GGA-PBEsol run on Ni3Fe (space group I4/mmm, No. 139) finished: unit-cell parameter a = 3.485 Å, c lattice constant = 6.973 Å
r²SCAN run on AlInGaPSb2 (space group P21), Pb substituting for Ga, 1 in 4 finished: unit-cell parameter a = 6.136 Å, unit-cell edge length b = 6.134 Å, c lattice constant = 9.624 Å, ⟨dNN⟩ (dopant site, 4-fold coordination) = 2.924 Å, change in cell volume per atom = 3.198 %
GGA-PBE run on PtSe2, sheet finished: unit-cell parameter a = 3.747 Å, thickness between the outermost atoms = 2.617 Å
r²SCAN run on ordered Ge0.5Si2.5N4 (space group Pm, No. 6), nitrogen-site sulfur (S_N) (site 6 of 8), 1 of 24 replaced finished: unit-cell parameter a = 7.758 Å, unit-cell edge length b = 2.993 Å, c lattice constant = 7.668 Å, ⟨dNN⟩ (dopant site, 3-fold coordination) = 2.147 Å, change in cell volume per atom = 2.575 %
GGA-PBE run on RbNaH2O2 (space group Pm, No. 6), oxygen-site nitrogen (N_O) (5-fold site), ε_biaxial = +1%, strain plane (001) in the ordered-cell basis, doping level 1/12 finished: unit-cell parameter a = 4.339 Å, unit-cell edge length b = 4.171 Å, c lattice constant = 6.121 Å, avg. dopant–NN distance = 1.040 Å, change in cell volume per atom = -0.011 %
GGA-PBE run on zinc blende magnesium telluride, magnesium-site antimony (Sb_Mg), x_Sb = 12.5% finished: unit-cell parameter a = 6.591 Å, ⟨dNN⟩ (dopant site, 4-fold coordination) = 3.064 Å, change in cell volume per atom = 3.898 %
GGA-PBEsol run on alpha-cristobalite germanium oxide, oxygen-site fluorine (F_O), 1 of 16 replaced finished: unit-cell parameter a = 4.996 Å, c lattice constant = 7.508 Å, ⟨dNN⟩ (dopant site, 2-fold coordination) = 2.137 Å, change in cell volume per atom = 4.786 %
GGA-PBEsol run on ordered W0.5Mo0.5, (001)-oriented film, t_film ≈ 10 Å, surface ∥ parent {211}_cubic finished: unit-cell parameter a = 2.721 Å, unit-cell edge length b = 4.454 Å, average nearest-neighbour interatomic distance = 2.587 Å, thickness between the outermost atoms = 8.600 Å
GGA-PBEsol run on Ga3AsSb2 (space group Pm, No. 6), gallium-site germanium (Ge_Ga) (site 3 of 6), 1 of 12 replaced finished: unit-cell parameter a = 7.351 Å, unit-cell edge length b = 4.251 Å, c lattice constant = 10.34 Å, ⟨dNN⟩ (dopant site, 4-fold coordination) = 2.665 Å, change in cell volume per atom = 1.031 %
r²SCAN run on Pd5InP (space group P4/mmm, No. 123), phosphorus-site selenium (Se_P), 1 of 4 replaced finished: unit-cell parameter a = 3.984 Å, c lattice constant = 6.973 Å, ⟨dNN⟩ (dopant site, 8-fold coordination) = 2.510 Å, change in cell volume per atom = 1.589 %
r²SCAN run on ordered Sc0.75Ga0.25N (space group R-3m, No. 166), nitrogen-site carbon (C_N) (next to 3 Ga and 3 Sc), 1 of 16 replaced finished: unit-cell parameter a = 3.159 Å, c lattice constant = 30.43 Å, ⟨dNN⟩ (dopant site, 6-fold coordination) = 2.197 Å, change in cell volume per atom = 0.838 %
rev-vdW-DF2 run on PbCdSSe (space group R3m, No. 160) finished: unit-cell parameter a = 4.020 Å, c lattice constant = 21.23 Å